At the WC level, the neutral point defect V_{Lu} in monoclinic W₂LuKO₈ (48-atom simulation cell) shows a net magnetic moment of the simulation cell (spin only) of 2.996 Bohr magnetons and a maximum local spin moment of 0.651 Bohr magnetons. According to HSE12s, the point defect Cs_{Ba} (8-fold site) in barium manganese sulfide (Ba₃Mn₂S₆) [Fmmm, #69] (substitution level 1/9) has a net magnetic moment of the simulation cell (spin only) of 23.82 Bohr magnetons and a maximum local spin moment of 4.093 Bohr magnetons. At the rVV10 level, a neutral O vacancy (next to 2 Mn and 1 Pd) in MnPdO4 [C2/m] (36-atom cell) (remark: not the ground state) shows a net magnetic moment of the simulation cell (spin only) of 18 Bohr magnetons and a maximum local spin moment of 2.586 Bohr magnetons. According to PBEsol, the point defect Ge_{N} (6-fold site) in barium hafnium nitride (BaHfN₂) [P4/nmm, #129] (substitution level 1/16) (remark: doubtful: the moment doesn't fit the electron count, so bands are partly filled on this k-mesh) has a net magnetic moment of the simulation cell (spin only) of 0.556 Bohr magnetons and a maximum local spin moment of 0.157 Bohr magnetons. At the r2SCAN level, the point defect Mn_{Hf} in cubic Hf₃N₄ [I4̄3d, #220] (16.7% Mn substitution) shows a net magnetic moment of the simulation cell (spin only) of 3 Bohr magnetons and a maximum local spin moment of 2.858 Bohr magnetons. According to r2SCAN, the neutral point defect Laᵢ in lanthanum copper oxide (La₃CuO₆) [Cmc2₁, #36] (40-atom simulation cell) (remark: doubtful: two programs disagree under PBEsol) has a net magnetic moment of the simulation cell (spin only) of 5 Bohr magnetons. According to LDA, the point defect S_{F} (site 2 of 3) in CrK₂OF₅ [Cmcm, #63] (5% S substitution) has a net magnetic moment of the simulation cell (spin only) of 5 Bohr magnetons and a maximum local spin moment of 2.570 Bohr magnetons. According to PBE0, N substituting for Si (site 2 of 4) in SnSi2 [P2/m] (1 in 16) (remark: doubtful) has a net magnetic moment of the simulation cell (spin only) of 0.500 Bohr magnetons and a maximum local spin moment of 0.218 Bohr magnetons. According to vdW-DF-cx, Au substituting for Sn in α-PbO2-type SnO2 [Pbcn] (1 in 8) has a net magnetic moment of the simulation cell (spin only) of 0.993 Bohr magnetons and a maximum local spin moment of 0.364 Bohr magnetons. According to HLE17, the point defect Ru_{Be} in α-BeO (5.56% Ru substitution) has a net magnetic moment of the simulation cell (spin only) of 2 Bohr magnetons and a maximum local spin moment of 1.612 Bohr magnetons. According to HISS, the point defect Ga_{Cr} in chromium copper selenide (CrCu₃Se₄) [P4̄3m, #215] (substitution level 1/4) has a net magnetic moment of the simulation cell (spin only) of 1.009 Bohr magnetons and a maximum local spin moment of 2.737 Bohr magnetons. According to BEEF-vdW, the neutral point defect V_{Br} (site 2 of 2) in PtBr₂I₂ [P1̄, #2] (30-atom simulation cell) has a net magnetic moment of the simulation cell (spin only) of 0.999 Bohr magnetons and a maximum local spin moment of 0.340 Bohr magnetons. At the vdW-DF2 level, the neutral point defect V_{In} in barium indium oxide (Ba₂In₂O₅) [C2/c, #15] (36-atom simulation cell) shows a net magnetic moment of the simulation cell (spin only) of 3 Bohr magnetons and a maximum local spin moment of 0.631 Bohr magnetons. At the HLE16 level, the neutral point defect Fᵢ in OsRb₂F₂Cl₄ [C2/m, #12] (36-atom simulation cell) shows a net magnetic moment of the simulation cell (spin only) of 8.987 Bohr magnetons and a maximum local spin moment of 1.787 Bohr magnetons. According to OFR2, the point defect Br_{N} in cubic GaN (substitution level 1/16) (remark: doubtful: the moment doesn't fit the electron count, so bands are partly filled on this k-mesh) has a net magnetic moment of the simulation cell (spin only) of 0.518 Bohr magnetons and a maximum local spin moment of 0.022 Bohr magnetons. According to r2SCAN, the point defect Re_{In} in orthorhombic InS (substitution level 1/16) has a net magnetic moment of the simulation cell (spin only) of 1.986 Bohr magnetons and a maximum local spin moment of 1.581 Bohr magnetons. At the LDA level, the neutral point defect Cuᵢ in Sn₃VS₆Se₂ [Cm, #8] (24-atom simulation cell) shows a net magnetic moment of the simulation cell (spin only) of 2.991 Bohr magnetons and a maximum local spin moment of 1.387 Bohr magnetons. At the r²SCAN+D3(BJ)-ATM level, the point defect Ta_{W} (site 1 of 2) in magnesium tungsten oxide (Mg₃WO₆) [R3̄, #148] (substitution level 1/4) shows a net magnetic moment of the simulation cell (spin only) of 1 Bohr magnetons and a maximum local spin moment of 0.072 Bohr magnetons. According to PBEsol+D3(BJ), the point defect Ag_{Cd} (site 1 of 2) in magnesium cadmium zinc oxide (Mg₂CdZnO₄) [Pm, #6] (substitution level 1/4) has a net magnetic moment of the simulation cell (spin only) of 0.998 Bohr magnetons and a maximum local spin moment of 0.319 Bohr magnetons. According to SCAN+rVV10, the neutral point defect Zn_{S} in Zn₄SSe₂Te [I4̄, #82] (32-atom simulation cell) (remark: doubtful: the moment doesn't fit the electron count, so bands are partly filled on this k-mesh) has a net magnetic moment of the simulation cell (spin only) of 0.814 Bohr magnetons and a maximum local spin moment of 0.093 Bohr magnetons. At the r²SCAN+rVV10 level, the point defect S_{Cl} in K₄H₃Cl [Cmmm, #65] (substitution level 1/8) shows a net magnetic moment of the simulation cell (spin only) of 1 Bohr magnetons and a maximum local spin moment of 0.715 Bohr magnetons. According to HSE06, the point defect P_{N} (site 4 of 6) in titanium tantalum tungsten nitride (TiTa₃W₂N₆) [P3m1, #156] (16.7% P substitution) has a net magnetic moment of the simulation cell (spin only) of 0.929 Bohr magnetons and a maximum local spin moment of 0.530 Bohr magnetons. At the v2-sregTM level, the point defect C_{O} (4-fold site) in high-pressure clinoenstatite (MgSiO₃) (8.33% C substitution) shows a net magnetic moment of the simulation cell (spin only) of 2.006 Bohr magnetons and a maximum local spin moment of 0.796 Bohr magnetons. According to HSE06, the neutral point defect Cd_{Sb} in CdRaSbF [P4/nmm, #129] (32-atom simulation cell) (remark: doubtful) has a net magnetic moment of the simulation cell (spin only) of 1 Bohr magnetons and a maximum local spin moment of 0.166 Bohr magnetons. According to M06-SX, a neutral N interstitial in Mg2FeO4 [I41/amd] (28-atom cell) has a net magnetic moment of the simulation cell (spin only) of 19 Bohr magnetons and a maximum local spin moment of 4.210 Bohr magnetons. According to mBJ, the neutral point defect V_{I} in K₂TeI₄ [I4/mmm, #139] (28-atom simulation cell) has a net magnetic moment of the simulation cell (spin only) of 1 Bohr magnetons and a maximum local spin moment of 0.407 Bohr magnetons. According to vdW-DF-C09, the point defect Co_{Zn} in zinc-blende ZnS [F4̄3m, #216] (6.25% Co substitution) has a net magnetic moment of the simulation cell (spin only) of 3 Bohr magnetons and a maximum local spin moment of 2.298 Bohr magnetons. At the MS1 level, the point defect Au_{Be} (site 1 of 2) in magnesium beryllium telluride (MgBe₂Te₃) [Cc, #9] (substitution level 1/12) shows a net magnetic moment of the simulation cell (spin only) of 0.914 Bohr magnetons and a maximum local spin moment of 0.148 Bohr magnetons. At the mTASK level, the point defect Ca_{Rb} in rubidium hafnium fluoride (Rb₂HfF₆) [P3̄m1, #164] (substitution level 1/6) shows a net magnetic moment of the simulation cell (spin only) of 0.996 Bohr magnetons and a maximum local spin moment of 0.265 Bohr magnetons. According to OFR2, the neutral point defect V_{Cu} in KH₃Cu₂Se₂O₁₀ [C2/m, #12] (36-atom simulation cell) has a net magnetic moment of the simulation cell (spin only) of 1 Bohr magnetons and a maximum local spin moment of 0.646 Bohr magnetons. According to WC, the neutral point defect V_{Ge} in SiGeO₄ [Cmmm, #65] (24-atom simulation cell) (remark: doubtful: the moment doesn't fit the electron count, so bands are partly filled on this k-mesh) has a net magnetic moment of the simulation cell (spin only) of 3.291 Bohr magnetons and a maximum local spin moment of 0.395 Bohr magnetons. According to r²SCAN+rVV10, the neutral point defect Moᵢ in Mo₂S₃Se [P6̄m2, #187] (36-atom simulation cell) has a net magnetic moment of the simulation cell (spin only) of 4.017 Bohr magnetons and a maximum local spin moment of 2.441 Bohr magnetons.